Simulation summary

- bare a-Al₂O₃, etch step *OH + *OH → *O + H2O(g) (H2O forming from OH and a neighbouring OH; once the site has reacted with 2 HF), at a site with one O that starts bonded to H at 0.97, Al at 1.86 and Al at 1.87 Å, whose 0.97 Å bond breaks, 1.11 nm² cell: transition-state theory on r²SCAN+rVV10 (remark: not checked against measurements; one patch of a glass that a learned potential made; the initial surface may have a lower form; the products lie above the transition state) log10(k/s⁻¹) for barrier crossing at 25 °C -12.7, log10(k/s⁻¹) for barrier crossing at 250 °C -1.6, log10(k/s⁻¹) for barrier crossing at 600 °C 4.3
- α-cristobalite SiO2(101) with 4.9 single silanols per nm², etch step (*O)3Si(OH) + HF(g) + NH3(g) → (*O)3SiF + H2O(g) + NH3(g) (HF replacing OH, with NH3 as the proton's relay), 1.63 nm² cell: transition-state theory on RPBE//r²SCAN+rVV10 (remark: r2SCAN+rVV10 missed its lab check on barriers; a higher saddle may lie on the way; other bonds change too; the saddle covers only a later part of the step) common logarithm of the elementary-step rate constant in s⁻¹ at 25 °C, referenced to the adsorbed state -6.0, common logarithm of the elementary-step rate constant in s⁻¹ at 250 °C, referenced to the adsorbed state 2.6, common logarithm of the elementary-step rate constant in s⁻¹ at 600 °C, referenced to the adsorbed state 7.2
- beta-Si₃N₄ (0001) surface, 6.0 NH₂/nm² + 6.0 NH/nm², reaction N-H* + VCl4 → N-VCl3* + HCl (first ligand exchange), 1.50 nm² cell: transition-state theory on r²SCAN+rVV10 (remark: this method missed its lab check on barriers; a lower path may exist) log k (base 10, s⁻¹) referenced to the adsorbed state, T = 300 °C 5.7, log k (base 10, s⁻¹) referenced to the adsorbed state, T = 400 °C 6.8
- Ge(100)-2×1 covered by OH and H (one each per dimer), same-side OH arrangement along the dimer row, reaction O-H* + Ti(NMe2)4 → O-Ti(NMe2)3* + HNMe2 (first ligand exchange), 1.28 nm² cell: transition-state theory on ωB97M-V//r²SCAN+rVV10 (remark: r2SCAN+rVV10 missed its lab check on barriers; a lower path may exist) log k (base 10, s⁻¹) referenced to the adsorbed state, T = 100 °C 10.9, log k (base 10, s⁻¹) referenced to the adsorbed state, T = 200 °C 11.3, log k (base 10, s⁻¹) referenced to the adsorbed state, T = 300 °C 11.5, log k (base 10, s⁻¹) referenced to the adsorbed state, T = 400 °C 11.7